Simulation summary

the reaction Ta(NH)F5* → Ta(NH)F4* + F* on N-terminated ε-TaN(10-11) by rev-vdW-DF2 (remark: the barrier may be far too high, as the path may not begin at the reactant's lowest pose) → tantalum-fluorine distance in the activated complex (bond being broken) 2.55 Å, magnitude of the imaginary frequency at the transition state in the rigid-slab approximation 71 1/cm, net atomic Bader charges summed over the adsorbate in the transition state -1.55 e, zero-point energy correction to the forward activation energy -0.04 eV
RuAl [Pm-3m], Si on Ru's site, rich limits set by the pure elements or spontaneous vacancies, ignoring other compounds by RPBE on r2SCAN geometries (remark: not checked against measurements) → defect formation energy of dissolved Si, Ru-rich chemical potentials, bulk Si reference 0.73 eV, defect formation energy of dissolved Si, Al-rich chemical potentials, bulk Si reference -0.54 eV
Si(110), with one H on each top Si atom, cell's unreacted Si-H bonds (11, held in place) around the step Si-H* + HfCl4 → Si-HfCl3* + HCl, 1.3 nm² cell by PBEsol Born charges (remark: not checked against measurements; rough, from few k-points) → total stretching-mode intensity I_IR before the reaction step (surface-normal field) 87 km/mol
monoclinic HfO2 [P21/c, #14], W incorporated on the Hf sublattice (W_Hf), defect charge +2, excluding free-carrier scattering, n_def = 1×10²⁰ cm⁻³, cell with a < b < c by r2SCAN + T-matrix and Boltzmann transport (remark: this method missed its lab check on dopants that give free carriers; the defect's scattering is probably a little low; the change in the bonds probably reaches beyond the atoms calculated; the host's anharmonic force constants fit less well than usual) → a-axis phonon thermal conductivity at 300 K 12.2 W/(m·K), κ_L along b at 300 K 13.5 W/(m·K), phonon thermal conductivity normal to the (001) plane at 300 K 10.4 W/(m·K)
gas-phase dissociative ionization e⁻ + PO(OMe) → P(OMe) + O⁺ + 2 e⁻ by PBE0-D3(BJ)//ωB97X-D3(BJ) (remark: not checked against measurements) → thermodynamic threshold (T = 0 K) 20.70 eV
w-InN, Al incorporated on the In sublattice (Al_In), chemical potentials referenced to the elemental phases by rev-vdW-DF2 with HSE06 band edges (remark: an unsure finite-size correction; not checked against measurements) → defect formation enthalpy with the Fermi energy at midgap -2.82 eV, preferred defect charge q with the electron chemical potential at mid-gap 0.00 e
B1-phase GaN with Ti occupying 18.8% of the cation sites and 6.25% of the cation sites vacant for charge compensation, σ = 0, single SQS configuration, Ga36Ti9N48 by DFT (LDA) (remark: not checked against measurements) → lattice constant a 4.189 Å
N dangling bond (back-bonded to two Ga and one Al) near the Al2O3/Al0.25Ga0.75N(0001) interface, 1.1 Å into the Al0.25Ga0.75N from interface 2, the N face, (000-1), of Al0.25Ga0.75N against Al2O3, total charge +1, reaction: among the atoms of N-H + H on an anion, a step that breaks N-H and O-H and forms N-H and O-H by DFT-r2SCAN (remark: one path at one site in one model; a more direct path may be much lower; more than one step, with one saddle converged; only H's modes are counted; not checked against measurements) → ZPE(TS) − ZPE(initial state), H isotope -0.163 eV, ZPE correction to the forward barrier (D) -0.115 eV, ΔZPE of the reverse barrier with hydrogen -0.163 eV, ZPE(transition state) − ZPE(final state) for deuterium -0.115 eV, zero-point energy of the products minus that of the reactants, with hydrogen 0.000 eV, zero-point energy contribution to ΔE of reaction, with deuterium 0.000 eV
amorphous indium gallium zinc oxide with an atomic ratio of In:Ga:Zn = 1:4:1, Ga atom (neighbours O at 1.85, 1.91, 1.92 and 2.03 Å; H at 1.87 Å; nearest metal Ga at 2.86 Å; 1.87 Å from the defect) at an O vacancy holding two H (charge +1; as H2; the missing O was bonded to 1 In and 2 Ga; nearest metals Ga at 2.1 Å, In at 2.5 Å, Ga at 2.6 Å, Ga at 2.9 Å and Ga at 3.4 Å) by DFT-r2SCAN (remark: a learned potential made the glass; this form is never the stable one in HSE06) → atomic s spin population ρ_s in the PAW sphere 0.032 electrons, l = 1 projected spin population in the atom's PAW augmentation sphere 0.055 electrons, d-orbital spin population in the atom's PAW sphere 0.017 electrons
O vacancy with two H inside, in amorphous InGaZnO (cation ratio In:Ga:Zn = 3:1:2) by DD-PBE0 (remark: a learned potential made the glass; not checked against measurements; in r2SCAN it would probably ionise first at some sites) → std. dev. of the lowest single-hop energy barrier over sites, H migration among metal sites, charge state 0 0.26 eV
adsorbate-free W(110) surface, ordered monolayer of the amine C6H7N (R-NH2 → RNH2*, R = phenyl), molecules packed at 4.04 per nm², 2 to a cell by r2SCAN+rVV10 on rev-vdW-DF2 geometries (remark: not checked against measurements) → monolayer formation energy per molecule from the uncoated substrate and the vapor (negative values favorable) -1.54 eV, surface work function prior to functionalisation 5.02 eV
Mo(110) (clean surface), reaction [C2H3N3]* + Mo(CO)6 → [C2H3N3]Mo(CO)5* + CO at a full inhibitor layer of 1,2,4-triazole (bound by triazole → C2H3N3*; 2.6 per nm²), 1.54 nm² periodic slab, gas held at 10 Pa by transition-state theory on r2SCAN+rVV10 (remark: not checked against measurements; from a constrained structure, not a true saddle; with estimated vibrations) → log10 of the prefactor of the reaction from the adsorbed state in s⁻¹ at 250 °C 10.4, decadic logarithm of the rate coefficient in s⁻¹ for reaction out of the adsorbed state at 250 °C 2.5
the reaction Ru(EtCp)(dmpd)* + O* → Ru(dmpd)* + cyclo[C(CH2CH3)(O)CHCHCHCH]* on Ru(0001) precovered with 5.0 O per nm², 1.59 nm² cell, dmpd: 2,4-dimethylpentadienyl by harmonic transition-state theory on r2SCAN+rVV10//rev-vdW-DF2 (remark: the same calculation in rev-vdW-DF2 missed its lab check on clean surfaces' barriers; a lower path, on which other bonds change too, may exist; DFT didn't follow the whole path; may be too fast, as any rise to the separated fragments isn't counted) → log10(k_f/s⁻¹) at 200 °C, per site at unit coverages -9.0, log10(k_f/s⁻¹) at 300 °C, per site at unit coverages -5.1, log10(k_f/s⁻¹) at 400 °C, per site at unit coverages -2.4
a-SiO2 slab with 4.1 surface OH per nm², reaction [C2H2N3]* + Mo(CO)6 → [C2H2N3]Mo(CO)5* + CO at a full inhibitor layer of 1,2,4-triazole (bound by triazole + OH* → C2H2N3* + H2O; 3.4 per nm²), 1.45 nm² periodic slab, gas held at 10 Pa by transition-state theory on rev-vdW-DF2//r2SCAN+rVV10 (remark: not checked against measurements; an unconfirmed saddle; one patch of a glass that a learned potential made; the slab has a lower form; with estimated vibrations) → lg(r_net / s⁻¹) per site, competing pathways excluded, T = 150 °C -10.9, lg(r_net / s⁻¹) per site, competing pathways excluded, T = 250 °C -8.7, lg(r_net / s⁻¹) per site, competing pathways excluded, T = 350 °C -7.2
solid Cu [Fm-3m], etch reaction Cu(s) + 2 Htfac(g) → Cu(tfac)2(g) + H2(g) (tfac = trifluoroacetylacetonate) by RPBE//r2SCAN+rVV10 (remark: only r2SCAN+rVV10 has a lab check's verdict) → overall reaction energy per removed atom 1.14 eV
gaseous In(SiH3)3, name: tris(silyl)indium by PBE0-D3(BJ)//ωB97X-D3(BJ) (remark: not checked against measurements) → vertical ionization energy 8.63 eV, adiabatic ionization potential 7.87 eV, EA_v 1.17 eV, adiabatic electron affinity E_ea 1.48 eV, VDE (anion) 2.01 eV
Si2Ta [P6222, #180], Zn diffusing by the vacancy mechanism, Si-site species + V_Si pair, chemical-potential range cut off by elemental precipitation or spontaneous vacancies, stability against other compounds not imposed by RPBE on r2SCAN geometries (remark: the same calculation in r2SCAN missed its lab check; diffusion in real samples may be far faster) → Ta-rich activation energy for diffusion via equilibrium vacancies 1.94 eV, Si-rich activation energy for diffusion via equilibrium vacancies 2.61 eV
an isolated pair of neutral F and Ta atoms, lowest electronic state found, relative to the separate atoms by scalar-relativistic MP2 (remark: not checked against measurements) → interaction potential at an internuclear distance of 0.5 Å 947.1 eV, interaction potential at an internuclear distance of 0.6 Å 512.3 eV, interaction potential at an internuclear distance of 0.7 Å 282.6 eV
amorphous indium gallium zinc oxide with an atomic ratio of In:Ga:Zn = 2:1:2, O atom (bonded to 1 In and 2 Zn; 3.26 Å from the defect) at an O vacancy holding two H (charge +2; as one H on metal and a hydroxyl; the missing O was bonded to 1 In, 1 Ga and 2 Zn; nearest metals Zn at 1.8 Å, Zn at 2.0 Å, Ga at 2.2 Å, In at 2.9 Å and Zn at 3.3 Å) by DFT-r2SCAN (remark: such values missed their lab check; a learned potential made the glass) → NQCC C_Q for ¹⁷O 4.10 MHz, electric-field-gradient (EFG) asymmetry η 0.50
gaseous RuH(OH)(CO)3 by ωB97X-D3(BJ) → μ 1.14 D
clean copper (111) versus OH-terminated amorphous HfO2 (6.7 OH/nm²), initial uptake of (cyclopentadienyl)tris(dimethylamido)hafnium after the inhibitor pyridine (100 Pa; a full layer wherever it stays), precursor pressure at the surface 10 Pa by transition-state theory on optB88-vdW//r2SCAN+rVV10 (no better than guessing on published processes) (remark: r2SCAN+rVV10 missed its lab check on sticking probabilities; first steps on ideal surfaces, not a film's selectivity; one patch of a glass that a learned potential made; this approach missed its lab check on selectivity; uptake on Cu(111) is rough) → log10 of the ratio of the uptake rate on Cu(111) to that on HfO2 at 150 °C -0.1, log10 of the ratio of the uptake rate on Cu(111) to that on HfO2 at 250 °C -0.8, log10 of the ratio of the uptake rate on Cu(111) to that on HfO2 at 350 °C -1.6
reaction AlH(hfac)* → Al(hfac)* + H* on Ir(111), hfac: hexafluoroacetylacetonate by RPBE//rev-vdW-DF2 (remark: a bond is so stretched that an adsorbate may be little more than its pieces; the barrier may be far too high, as the path may not begin at the reactant's lowest pose) → barrier height from the adsorbed reactant to the transition state 0.73 eV
gas-phase oxidative addition MoCp(CO)(NO) + HCl → MoHCpCl(CO)(NO) by ωB97X-D3(BJ) → r(Cl···H) in the product (cleaved bond) 3.85 Å, Mayer bond order (MBO) of the cleaved Cl–H bond in the product 0.00, distance between the newly bonded Mo and Cl atoms in the product 2.43 Å, Mo-Cl Mayer BO (bond formed, product) 0.91, distance between the newly bonded Mo and H atoms in the product 1.68 Å, Mo-H Mayer BO (bond formed, product) 0.78
zinc-blende ZnSe [F-43m], Sb on Se's site by DFT-HSE06 → r_min(Sb–Zn), charge state q = +1 2.59 Å, Sb off-site displacement, q = +1 0.06 Å, r_min(Sb–Zn), charge state q = 0 2.53 Å, Sb off-site displacement, q = 0 0.04 Å
cyclo[CH(SiH2)CHCHCHCH](ads) → C5H5(ads) + SiH2(ads) over Si-terminated CoSi2 (111) by harmonic transition-state theory on optB88-vdW//rev-vdW-DF2 (remark: the same calculation in rev-vdW-DF2 missed its lab check on barriers) → log10 of the forward rate constant in s⁻¹ at 200 °C 9.7, log10 of the forward rate constant in s⁻¹ at 300 °C 10.2, log10 of the forward rate constant in s⁻¹ at 400 °C 10.6, log10(k_rev/s⁻¹) at 300 °C, per site at unit coverages 8.2
MgO(100) (clean surface), etch step *OH + *OH → *O + H2O(g) (H2O forming from OH and a neighbouring OH; once the site has reacted with 2 HF), cell area 1.41 nm² by r2SCAN+rVV10 (remark: not checked against measurements; a higher saddle may lie on the way; the initial surface may have a lower form; the saddle covers only a later part of the step) → activation energy 0.44 eV
gaseous TeO2Br, name: bromodioxotellurium by ωB97M-V//ωB97X-D3(BJ) (remark: spin-contaminated) → O 2p component of the MO emptied upon vertical ionization 74 %, Br 4p component of the MO emptied upon vertical ionization 10 %, Te 5s component of the MO emptied upon vertical ionization 7 %, Te 5p component of the MO emptied upon vertical ionization 6 %, root-mean-square orbital radius r_rms of the electron removed by vertical ionization 1.7 Å
amorphous Si28B24N54C8H10 cell representing SiBCN with 8 at.% H, reaction Si-C + HF → Si-F + H-C of one molecule with one Si-C bond, at one 1.82 Å bond picked for a low transition state, with the attacked Si bonded to 3 N and 1 C, and the leaving C to 1 B and 2 Si at angles of 106° and 133° to the bond, in the product by r2SCAN+rVV10 (remark: the glass is a bond-switching model; other bonds change too; the attacked bond doesn't fully break) → Si(attacked)–C(leaving) distance 1.95 Å, distance of the molecule's fluorine atom from the attacked silicon atom 1.72 Å, internuclear distance r from the transferred H to the F of the attacking molecule 2.27 Å, distance between the leaving-group carbon and the transferring hydrogen 1.11 Å
gaseous TaCl3(OtBu)⁺, singlet, cation of: (tert-butoxo)trichlorotantalum by ωB97X-D3(BJ) → central atom–ligand distance d(Ta–Cl) 2.228 Å, R_Ta–O 1.769 Å, ∠Cl–Ta–Cl 111 degrees, Cl–Ta–O angle 108 degrees
m-HfO2 (space group P21/c) with substitutional Al at 3.12% and Gd at 3.12% of cation sites plus charge-compensating vacancies at 1.56% of O sites, σ = 0, single SQS configuration, Hf30AlGdO63 by r2SCAN+rVV10 → mass per unit volume 9.921 g/cm3, effective polar phonon frequency 340 1/cm
Ti(0001) with a terrace F coverage of 0.8 nm⁻², etch step *Ti + *F → TiF(g) (the Ti is an adatom, and takes F from the terrace), 1.19 nm² supercell by RPBE//r2SCAN+rVV10 (remark: not checked against measurements; a higher saddle may lie on the way; its electronic state is in doubt; r2SCAN+rVV10's magnetism here may be an artefact; the open-shell product is less sure) → effective barrier including desorption, defined as the largest rise from any state to a later state 3.91 eV
an extra Mn atom in amorphous SiO2, charge +3, Fermi level at mid-gap, mean over cells' lowest sites by DD-PBE0 on r2SCAN geometries (remark: not checked against measurements; a learned potential made the glass) → E_sol (ref. free Mn atom) 2.86 eV